Calculated properties

[DD-PBE0 on r²SCAN+rVV10 geometries] perovskite SrHfO3 with 1 Y for Hf and 1 F for O in 8 formula units, lowest arrangement found, stress-free, space group P1 (remark: not checked against measurements): calculated band gap = 6.3 eV
[HSE06 on r²SCAN+rVV10 geometries] polar orthorhombic (Pca21) HfO2 with Al on 6.25% of the cation sites and compensating vacancies on 1.56% of the O sites, (001) film at +2% biaxial strain, one quasi-random Hf30Al2O63 cell, uniform polarization reversal with oxygen crossing the cation planes, through Pbcm: calculated band gap (at the transition state) = 5.0 eV
[HSE06 on r²SCAN+rVV10 geometries] polar orthorhombic (Pca21) Hf0.5Zr0.5O2 with La on 6.25% of the cation sites and compensating vacancies on 1.56% of the O sites, (001) film at -1% biaxial strain, one quasi-random Hf15Zr15La2O63 cell, uniform polarization reversal through the tetragonal structure (remark: the tetragonal structure is distorted): calculated band gap (at the transition state) = 5.5 eV
[HSE06 on r²SCAN+rVV10 geometries] perovskite CaTiO3 supercell of 8 formula units with 2 Ti replaced by Ta and 1 Ca removed, lowest-energy configuration found, zero stress, space group P1 (remark: not checked against measurements): calculated band gap = 4.0 eV
[HSE06 on r²SCAN+rVV10 geometries] α-PbO2-type TiO2 with 4 F substituted for O and 1 Ti vacancy per 8 formula units, lowest-energy configuration found, zero stress, space group P1 (remark: not checked against measurements; the α-PbO2-type cell's phonons weren't tested): calculated band gap = 4.4 eV
[GGA-PBEsol] vacancy-compensated Sr-doped Pca2₁ HfO2, Sr on 3.12% of cation sites and vacancies on 1.56% of O sites, (001) film, equibiaxial strain +1%, one SQS realization, cell contents Hf31SrO63 (remark: not checked against measurements): calculated band gap (counting any defect levels) = 3.6 eV
[HSE06 on r²SCAN+rVV10 geometries] o-HfO2 (Pca2₁, polar), (001) film, -2% biaxial strain, homogeneous switching via the tetragonal phase: calculated band gap (at the transition state) = 6.3 eV
[HSE06 on r²SCAN+rVV10 geometries] polar orthorhombic (Pca21) Hf0.5Zr0.5O2 with Gd on 3.12% of the cation sites, Sc on 3.12% of the cation sites and compensating vacancies on 1.56% of the O sites, stress-free, one quasi-random Hf15Zr15GdScO63 cell, lowest unconstrained path found for polarization reversal in 32 formula units (remark: 4f levels left out): calculated band gap (at the transition state) = 5.4 eV
[HSE06 on r²SCAN+rVV10 geometries] anatase modification of TiO2, (112) layer biaxially strained by +3%, C2/c space group (remark: not checked against measurements): calculated band gap = 3.6 eV
[HSE06 on r²SCAN+rVV10 geometries] Ti-substituted Pca2₁ Hf0.5Zr0.5O2, 9.38% of cation sites, 0 GPa, Zr15Hf14Ti3O64 quasirandom supercell, single configuration (remark: not checked against measurements): calculated band gap (counting any defect levels) = 4.7 eV
[HSE06 on r²SCAN+rVV10 geometries] O-deficient, Sc-doped monoclinic HfO2 (P21/c), 6.25% of cation sites holding Sc and 1.56% of O sites empty for charge neutrality, coherent with the (111) plane of the polar phase at +3% biaxial strain, in its own most stable orientation, one SQS supercell (Hf30Sc2O63) (remark: not checked against measurements): calculated band gap (counting any defect levels) = 5.3 eV
[HSE06 on r²SCAN+rVV10 geometries] La-doped wurtzite Al0.83Sc0.17N with La on 12.5% of cation sites, fully relaxed, one Al34Sc8La6N48 SQS, lowest unconstrained polarization switching pathway found for 48 f.u.: calculated band gap (at the transition state) = 3.3 eV
[HSE06 on r²SCAN+rVV10 geometries] 180° ferroelectric domain wall lying in the (31-40) plane of wurtzite CdS, IDB* inversion domain boundary, kinks every 3½ unit cells, wall step by motion of these kinks, biaxial strain of +3% normal to the c axis (remark: not checked against measurements; small changes of the gap are unreliable): calculated band gap (of a single domain, on the supercell's k-mesh) = 2.1 eV, calculated band gap (with the walls, on the supercell's k-mesh) = 2.0 eV, valence band edge relative to a single domain's = 0.02 eV, conduction band edge relative to a single domain's = 0.02 eV
[HSE06 on r²SCAN+rVV10 geometries] planar-constrained hexagonal h-AlN with 4.17% of the cations replaced by Mg and 2.08% by V, 0 GPa, Al45Mg2VN48 quasirandom supercell, single configuration (remark: this method missed its lab check): calculated band gap (counting any defect levels) = 1.6 eV
[HSE06 on r²SCAN+rVV10 geometries] Sc,F-codoped polar orthorhombic HfO2 (Pca2₁) with Sc on 6.25% of cation sites and F on 3.12% of anion sites, fully relaxed, one Hf30Sc2O62F2 SQS, lowest unconstrained polarization switching pathway found for 32 f.u.: calculated band gap (at the transition state) = 6.0 eV
[r²SCAN] monoclinic (P21/c) HfO2 with Ce on 6.25% of the cation sites, clamped to the polar phase's (001) plane at 0% biaxial strain, in its own lowest orientation, one quasi-random Hf30Ce2O64 cell (remark: not checked against measurements): calculated band gap (counting any defect levels) = 2.5 eV